First-principles data

ordered Ga<sub>1.5</sub>Al<sub>0.5</sub>O<sub>3</sub> [R-3] by DFT-r2SCAN -> heat of formation -2.37 eV atom⁻¹
Ta4VGe3 [I4/mcm] by DFT-r2SCAN -> heat of formation -0.42 eV atom⁻¹
NiAuIn<sub>2</sub> [Fm-3m] by r²SCAN+rVV10 -> heat of formation -0.03 eV atom⁻¹
NaAg<sub>2</sub>SbS<sub>4</sub> [P3<sub>2</sub>21] by r²SCAN+rVV10 -> heat of formation -0.40 eV atom⁻¹
MgSnN<sub>2</sub> [Pna2<sub>1</sub>] by DFT-HSE06 -> heat of formation -0.36 eV atom⁻¹
K<sub>6</sub>PdSi<sub>2</sub> [R-3m] by DFT-r2SCAN -> heat of formation 0.03 eV atom⁻¹
PuNi<sub>2</sub>Ga [P6<sub>3</sub>/mmc] by r²SCAN+rVV10 -> heat of formation -0.39 eV atom⁻¹
LuZnGaO<sub>4</sub> [C2/m] by DFT-r2SCAN -> heat of formation -2.59 eV atom⁻¹
Co<sub>8</sub>AlB<sub>15</sub>O<sub>32</sub> [P1] by r²SCAN+U -> heat of formation -2.28 eV atom⁻¹
PdSe [R-3m] by r²SCAN+rVV10 -> heat of formation -0.24 eV atom⁻¹
Ti<sub>24</sub>Al<sub>8</sub>C<sub>31</sub> [P4/mmm], without spin polarization by DFT-r2SCAN -> heat of formation -0.58 eV atom⁻¹
(H<sub>3</sub>O)<sub>4</sub>AgHfF<sub>12</sub> [P-1] by r²SCAN+rVV10 -> heat of formation -1.75 eV atom⁻¹